Computed values

Q: What does rev-vdW-DF2//r2SCAN+rVV10 give for XeF2 adsorbed on hydroxylated monoclinic HfO2(001), with 7.6 bridging OH per nm² (coverage 0.95 per nm², intact) (remark: not checked against measurements; at best metastable, as a reacted form is lower in r2SCAN+rVV10)?
A: The E_ads (negative for stable adsorption) is -0.63 eV.

Task: estimate the ωB97M-V//r2SCAN+rVV10 result for SiH(NMe2)3 adsorbed on bare GaAs(110) (molecularly adsorbed at 0.74 per nm²) (remark: the same calculation in r2SCAN+rVV10 missed its lab check).
Answer: E_ads (negative for stable adsorption) -1.20 eV

Task: estimate the RPBE-D3//r2SCAN+rVV10 result for CoCp(CO)2 adsorbed on bare GaN(10-10) (coverage 1.01 per nm², intact) (remark: not checked against measurements).
Answer: E_ads (negative for stable adsorption) -2.29 eV

Q: What does r2SCAN+rVV10//rev-vdW-DF2 give for SiCl2I2 adsorbed on the Co/Si-terminated CoSi2(110) surface (remark: the same calculation in rev-vdW-DF2 missed its lab check)?
A: The adsorption energy (negative values indicate binding) is -1.07 eV and the E_f (vs. HCl(g), SiH4(g), HI(g), H2(g)) is -4.05 eV.

Task: estimate the rev-vdW-DF2//r2SCAN+rVV10 result for ethanol on bare GaSb(110) (molecularly adsorbed at 0.63 per nm²) (remark: the same calculation in r2SCAN+rVV10 missed its lab check).
Answer: E_ads (negative for stable adsorption) -0.80 eV

Task: estimate the r2SCAN+rVV10//rev-vdW-DF2 result for Ni(PF3)4* on Ni/Si-terminated NiSi(111) precovered with 2.6 N(CH3)2/nm² (A = 1.54 nm²) (remark: the same calculation in rev-vdW-DF2 missed its lab check on clean surfaces).
Answer: adsorption energy (negative values indicate binding) -0.58 eV and change in adsorption energy relative to the clean surface (positive = weaker binding) 0.05 eV

Task: estimate the optB88-vdW//rev-vdW-DF2 result for Si3H8 on N(CH3)2-covered, Si-terminated Mo3Si(110) (N(CH3)2 coverage 3.7 nm⁻²) (A = 1.35 nm²) (remark: the same calculation in rev-vdW-DF2 missed its lab check on clean surfaces; the layer rearranges into a higher form than its reference, and a lower one may exist; an adsorbate has partly split; the search may have missed a lower arrangement of the layer).
Answer: adsorption energy (negative values indicate binding) -1.48 eV

Q: What does RPBE//rev-vdW-DF2 give for CH3CH(CH3)OH adsorbed on the Si/Ti-terminated Ti5Si3(0001) surface (remark: the same calculation in rev-vdW-DF2 missed its lab check; the program warned about an electronic state)?
A: The adsorption energy (negative values indicate binding) is -0.50 eV and the formation energy referenced to gas-phase CH4, H2O and H2 is 2.09 eV.

Task: estimate the RPBE//rev-vdW-DF2 result for CH3 adsorbed on Si-terminated IrSi(011) (axes b < a < c) precovered with 4.4 PF3 per nm² (A = 1.57 nm²) (remark: the same calculation in rev-vdW-DF2 missed its lab check on clean surfaces).
Answer: adsorption energy (negative values indicate binding) -1.71 eV and change in adsorption energy relative to the clean surface (positive = weaker binding) 0.59 eV

Task: estimate the RPBE//rev-vdW-DF2 result for the BCl3 adsorbate on Rh(100) (remark: the same calculation in rev-vdW-DF2 missed its lab check).
Answer: adsorption energy (negative values indicate binding) -0.27 eV and formation energy referenced to gas-phase HCl, BH3 and H2 -2.40 eV

Task: estimate the HSE06-D3//r2SCAN+rVV10 result for MeOH adsorbed on Ge(111), with one Cl on each top Ge atom (molecularly adsorbed at 0.80 per nm²) (remark: not checked against measurements).
Answer: E_ads (negative for stable adsorption) -0.19 eV

Q: What does vdW-DF2 give for WF6* on clean W2N(001) (tetragonal, β-Mo2N prototype) (molecularly adsorbed at 0.68 per nm²) (remark: the same calculation in r2SCAN+rVV10 missed its lab check; the clean slab has a lower form in this method; partly dissociated, with a bond stretched by over 18%; the surface is metastable, as it has a lower form)?
A: The E_ads (negative for stable adsorption) is -2.99 eV.

Task: estimate the r2SCAN+rVV10//rev-vdW-DF2 result for adsorbed Ru(PF3)5 on Ru(0001) with preadsorbed NH at 5.7 per nm² (A = 1.59 nm²) (remark: the same calculation in rev-vdW-DF2 missed its lab check on clean surfaces).
Answer: adsorption energy (negative values indicate binding) -0.81 eV and change in adsorption energy relative to the clean surface (positive = weaker binding) -0.02 eV

Q: What does rev-vdW-DF2//r2SCAN+rVV10 give for RuO4 on a Si(100)-(2×1) slab whose dimer atoms each carry one F (molecularly adsorbed at 0.85 per nm²) (remark: not checked against measurements; at best metastable, as a reacted form is lower in r2SCAN+rVV10)?
A: The E_ads (negative for stable adsorption) is -0.39 eV.

Task: estimate the rev-vdW-DF2//r2SCAN+rVV10 result for Hf(NMe2)4 adsorbed on fluorinated anatase TiO2(001), with 4.7 terminal F per nm² (molecularly adsorbed at 0.78 per nm²) (remark: not checked against measurements; the real surface's reconstruction is left out; at best metastable, as a reacted form is lower in r2SCAN+rVV10).
Answer: E_ads (negative for stable adsorption) -2.37 eV

Q: What does rev-vdW-DF2 give for atomic I adsorbed on Ru/Si-terminated CsCl-type RuSi(110) precovered with 14.4 Si per nm² (0.97 nm² cell) (remark: this method missed its lab check on clean surfaces; the surface itself rearranges)?
A: The adsorption energy (negative values indicate binding) is -2.41 eV and the change in adsorption energy relative to the clean surface (positive = weaker binding) is 0.32 eV.

Task: estimate the rev-vdW-DF2//r2SCAN+rVV10 result for C2H4 on the pristine bixbyite Y2O3 (111) surface (molecularly adsorbed at 0.52 per nm²).
Answer: E_ads (negative for stable adsorption) -0.52 eV

Q: What does rev-vdW-DF2 give for atomic Cl adsorbed on Co/Si-terminated CoSi(100) precovered with 3.4 N(CH3)2 per nm² (1.17 nm² cell) (remark: this method missed its lab check on clean surfaces)?
A: The adsorption energy (negative values indicate binding) is -3.61 eV and the change in adsorption energy relative to the clean surface (positive = weaker binding) is -0.16 eV.

Q: What does r2SCAN+rVV10//rev-vdW-DF2 give for SiF4 adsorbed on Si-terminated Mo5Si3(110) (remark: the same calculation in rev-vdW-DF2 missed its lab check)?
A: The adsorption energy (negative values indicate binding) is -0.28 eV and the formation energy referenced to gas-phase HF, SiH4 and H2 is -5.81 eV.

Task: estimate the rev-vdW-DF2 result for RuCl4 adsorbed on Al-terminated RuAl(100) precovered with 16.7 H per nm² (A = 1.07 nm²) (remark: this method missed its lab check on clean surfaces; the layer rearranges into a higher form than its reference, and a lower one may exist; it may split as it lands).
Answer: adsorption energy (negative values indicate binding) -7.10 eV and change in adsorption energy relative to the clean surface (positive = weaker binding) -0.26 eV

Q: What does RPBE//rev-vdW-DF2 give for TiBr4 on CH3-covered, Al-terminated Al3Ti(110) (CH3 coverage 7.1 nm⁻²) (A = 1.4 nm²) (remark: the same calculation in rev-vdW-DF2 missed its lab check on clean surfaces; an adsorbed state may be short-lived; the layer has a lower arrangement that the search missed; the search may have missed a lower arrangement of the layer; the layer is metastable)?
A: The adsorption energy (negative values indicate binding) is 0.22 eV.

Q: What does RPBE//rev-vdW-DF2 give for adsorbed MoF6 on Mo(321) with preadsorbed CH3 at 5.4 per nm² (A = 1.11 nm²) (remark: the same calculation in rev-vdW-DF2 missed its lab check on clean surfaces; it may split as it lands)?
A: The adsorption energy (negative values indicate binding) is -1.65 eV.

Task: estimate the RPBE-D3//r2SCAN+rVV10 result for SiH3(NiPr2)-adsorbed slab of hydroxylated β-Ga2O3(010) with 5.8 terminal OH and 5.8 bridging OH per nm² (molecularly adsorbed at 0.73 per nm²) (remark: not checked against measurements).
Answer: E_ads (negative for stable adsorption) -0.78 eV

Task: estimate the r2SCAN+rVV10 result for a trimethylindium molecule adsorbed on the bare (110) surface of InAs (molecularly adsorbed at 0.64 per nm²) (remark: this method missed its lab check; partly dissociated, with a bond stretched by over 18%; at best metastable, as a reacted form is lower in r2SCAN+rVV10).
Answer: E_ads (negative for stable adsorption) -1.34 eV

Task: estimate the r2SCAN+rVV10//rev-vdW-DF2 result for H2O adsorbed on Ni-terminated δ-Ni2Si(100) (axes b < a < c) precovered with 15.3 Si per nm² (A = 1.05 nm²) (remark: the same calculation in rev-vdW-DF2 missed its lab check on clean surfaces).
Answer: adsorption energy (negative values indicate binding) -0.56 eV and change in adsorption energy relative to the clean surface (positive = weaker binding) 0.25 eV

Q: What does r2SCAN+rVV10//rev-vdW-DF2 give for SiH3CH3 adsorbed on Si-terminated NiSi2(111) precovered with 15.6 Ni per nm² (1.15 nm² cell) (remark: the same calculation in rev-vdW-DF2 missed its lab check on clean surfaces)?
A: The adsorption energy (negative values indicate binding) is -1.97 eV.

Q: What does RPBE//rev-vdW-DF2 give for H2 adsorbed on Ir(111) with an Cl precoverage of 7.8 nm⁻² (A = 1.03 nm²) (remark: the same calculation in rev-vdW-DF2 missed its lab check on clean surfaces; the search may have missed a lower arrangement of the layer)?
A: The adsorption energy (negative values indicate binding) is 0.08 eV.

Task: estimate the RPBE//rev-vdW-DF2 result for RhCl(CO)2 adsorbed on Al/Rh-terminated RhAl(110) precovered with 15.8 Al per nm² (1.01 nm² cell) (remark: the same calculation in rev-vdW-DF2 missed its lab check on clean surfaces; the surface itself rearranges; a bond is so stretched that an adsorbate may be little more than its pieces; an adsorbed state may be short-lived; it may split as it lands).
Answer: adsorption energy (negative values indicate binding) -2.71 eV

Task: estimate the RPBE-D3//r2SCAN+rVV10 result for MoCl5 on an isolated monolayer of WSe2 (molecularly adsorbed at 0.66 per nm²) (remark: not checked against measurements; the gap nearly closes, so it's sensitive to the cell and method).
Answer: E_ads (negative for stable adsorption) -0.74 eV

Task: estimate the rev-vdW-DF2 result for Zr(N(CH3)2)4 adsorbed on Al-terminated D023-ZrAl3(110) (remark: this method missed its lab check).
Answer: adsorption energy (negative values indicate binding) -2.56 eV and formation energy referenced to solid Zr and gas-phase CH4, NH3 and H2 3.31 eV

Q: What does ωB97M-V//r2SCAN+rVV10 give for adsorbed PH3 on bare amorphous Al2O3 (molecularly adsorbed at 0.90 per nm²) (remark: not checked against measurements; one small patch, and a learned potential made the glass)?
A: The E_ads (negative for stable adsorption) is -0.80 eV.

Q: What does optB88-vdW//rev-vdW-DF2 give for TaI5/Al3Ta(110) (Al-terminated, Al precoverage 17.2 nm⁻²) (A = 1.4 nm²) (remark: the same calculation in rev-vdW-DF2 missed its lab check on clean surfaces; the surface itself rearranges)?
A: The adsorption energy (negative values indicate binding) is -2.34 eV.